DFT results

r2SCAN+D3(BJ) run on Br2 Li1 Rb1 (100) surface [Immm, No. 71], 6.4 Å film finished: γ_surf = 0.35 J m-2
DFT (PBEsol) run on Sc5PdGa4 [P4/mmm], (101) surface, 13.0 Å film finished: γ_surf = 1.63 J m-2
HISS run on CuZn2Al [Pmmn], (100) surface, 8.6 Å film finished: electron work function = 4.55 eV
r2SCAN+D3(BJ)-ATM run on Cd1 P1 S1 Se2 [C2/m, No. 12], isolated sheet, 1 layer finished: me* = 0.23 m_0
DFT-LDA run on Hg2 Mg1 S1 Se2 [Cmc2₁, No. 36], In dopant on a Hg site, 1 in 12 (remark: doubtful: it includes the strain energy of another functional's geometry) finished: ΔE_sub = -0.23 eV
DFT (PBEsol) run on SrCuBiS3 [P21/m], (010) surface, 5.9 Å film finished: valence band maximum below the vacuum level = 4.37 eV
HISS run on In3Ga2AlSb6 [P2], neutral Al-on-Ga antisite, 24-atom cell finished: calculated widest band gap in the vicinity of the Fermi level = 0.980 eV, calculated gap between the highest occupied and lowest unoccupied levels = 0.980 eV
MS-PBEl run on Ir3PtAl4 [P4/mmm], (110) surface, 8.2 Å film (remark: doubtful: it includes the strain energy of another functional's geometry) finished: γ_surf = 2.26 J m-2